First-principles data

Crystal & Space group & System & Method & Cell length a [Å] & Lattice parameter b [Å] & Unit cell dimension c [Å] & Mass per unit volume [g/cm3] & Mean nearest-neighbor separation [Å] & Shortest Se–X distance (X in the first shell) [Å] \\
\hline
SnGeSSe & Pmmn & at 0.5 GPa & DFT (PBEsol) & 3.973 & 5.637 & 8.004 & 5.601 & 2.744 & 2.806 \\